First-principles data

compound	symmetry	case	method	theoretical bandgap energy [eV]	experimental value
Y2ZrO3	P-3m1	-	HSE06	0.00	-
mercury(II) telluride (HgTe)	P63/mmc	-	PBEsol	0.00	HgTe (zincblende, F-43m): band gap 0.0 eV (298 K, zero-gap, direct)
Ti3CoS6	R-3	-	HSE06	0.00	Co0.3333TiS2 (alloy): band gap 0 eV (a metal, no gap)
CoPtAl6	R3m	cell parameters taken from CoNiAl6	r2SCAN	0.00	-
SrAg2Te2	C2/c	-	evGW0@r2SCAN	1.99	-
Ca4ZnO5	I4	(001)-plane biaxial strain: +0.5%	HSE06	4.74	-
HfTiIr2Co2Ga2	P-4m2	-	HSE06	0.00	-
UPdAs2	P4/nmm	-	mBEEF	0.00	-
Co4Rh	I4/m	external pressure of 8 GPa	PBEsol+DMFT	0.00	-
Zr3VSe8	R-3m	-	HSE06	0.00	-
Ti2WAl2	C2/m	+1.2% biaxial strain in the (001) plane	PBEsol	0.00	-
CrFe5Al4	P4/mmm	+2.25% strain applied along the [001] axis	PBEsol+DMFT	0.00	-